Calculated properties

| formula | symmetry | system | method | theoretical band-gap energy [eV] |
|---|---|---|---|---|
| B2 RhAl | Pm-3m | +1% uniaxial strain along [110] | PBEsol+DMFT | 0.0 |
| FeNi5 | P2/m, no. 10 | - | DFT-HSE06 | 0.0 |